Computed values

[PBE] tetragonal hafnium platinum nickel germanide (Hf2PtNiGe2) [P-4m2], +2% biaxial strain in (001), no Poisson relaxation (remark: without LO-TO splitting): ω_max(Γ) = 215 cm⁻¹
[PET-OMat-S (machine-learned potential)] orthorhombic FeTeSe [Pmn2_1], ε_[010] = -0.75%, uniaxial (remark: without LO-TO splitting): ω_max(Γ) = 277 cm⁻¹
[r2SCAN] HfRh3 [Pm-3m], -1.2% biaxial strain in the (001) plane (remark: without LO-TO splitting): ω_max(Γ) = 216 cm⁻¹
[MACE-MPA-0 (machine-learned potential)] hexagonal rubidium lithium oxide (RbLiO) [P6_3/mmc] (remark: without LO-TO splitting): ω_max(Γ) = 458 cm⁻¹